orthorhombic Mo₃AlGa₂Sb₃ (Fmm2), under biaxial strain of -2.4% in the (100) plane
functional: PET-OMAD-S (machine-learned potential)
remark: without LO-TO splitting
top zone-centre optical mode: 350 cm-1

monoclinic YHOSe (P2₁/m), under biaxial strain of -1.5% in the (001) plane
functional: DFT-HSE06
remark: without LO-TO splitting
top zone-centre optical mode: 3702 cm-1

rhombohedral SrIrZn₂ (R3m), under biaxial strain of -4.5% in the (0001) plane, other dimensions fixed
functional: HSE12s
remark: without LO-TO splitting
top zone-centre optical mode: 277 cm-1

Cu3Au-type MnNi₃, under biaxial strain of +0.8% in the (001) plane
functional: MEAM (force field)
remark: without LO-TO splitting
top zone-centre optical mode: 318 cm-1

monoclinic K₂CdSnS₃Se (Cm)
functional: PET-MAD-S 1.6 (machine-learned potential)
remark: without LO-TO splitting
top zone-centre optical mode: 341 cm-1

cubic Li₃SbS₄ (P-43m)
functional: DFT-r2SCAN
remark: without LO-TO splitting
top zone-centre optical mode: 395 cm-1

monoclinic BaAg₂SnS₂Se₂ (C2)
functional: DFT-r2SCAN
remark: without LO-TO splitting
top zone-centre optical mode: 338 cm-1

Te4Sb3AsI4 (Cm)
functional: rVV10
remark: without LO-TO splitting
top zone-centre optical mode: 175 cm-1

tetragonal Ti₂CoH₂ (I4/mmm)
functional: DFT-PBEsol
remark: without LO-TO splitting
top zone-centre optical mode: 1287 cm-1

orthorhombic In₃BP₃Sb (Amm2)
functional: PET-OMat-S (machine-learned potential)
remark: without LO-TO splitting
top zone-centre optical mode: 590 cm-1

NaIrF6 (R-3), +3% uniaxial strain along [1-100]
functional: DFT-PBEsol
remark: without LO-TO splitting
top zone-centre optical mode: 661 cm-1

rhombohedral Hg₄S₂SeTe (R3m)
functional: DFT-r2SCAN
remark: without LO-TO splitting
top zone-centre optical mode: 267 cm-1